DFT results

TiSe<sub>5</sub> (P2<sub>1</sub>/m), (100) surface
functional: r2SCAN+D4
ionization energy: 4.87 eV

BiTaO<sub>4</sub> (Pnna), (010) surface
functional: r²SCAN
ionization energy: 5.59 eV